r2SCAN+rVV10 run on CIn2Nb2 (space group #164) finished: total magnetic moment per atom = 0.00 μB/atom
DFT-r2SCAN run on C6Ga3Hf10PbSn (space group #156) finished: total magnetic moment per atom = 0.00 μB/atom
DFT-HSE06 run on KScSe2 (space group #166) finished: total magnetic moment per atom = 0.00 μB/atom
DFT-PBEsol run on AsC3Zr4 (space group #194) finished: total magnetic moment per atom = 0.00 μB/atom